HSE06 gives a substitutional Cd impurity at the Al site in wurtzite aluminum nitride (No. 186) (q = +1, S = 1, approximate C1 symmetry) a net spin on all the Al atoms of -0.01 electrons, a net spin on all the Cd atoms of 0.10 electrons and a net spin on all the N atoms of 1.91 electrons.

DD-PBE0 on HSE06 geometries gives an Y–Ca defect pair (Y_Al–Ca_Al) in α-alumina (No. 167) (q = 0, S = 1/2, approximately C1 symmetry) a net spin on all the Al atoms of -0.02 electrons, a net spin on all the Ca atoms of 0.00 electrons, a net spin on all the O atoms of 1.01 electrons and a net spin on all the Y atoms of 0.01 electrons.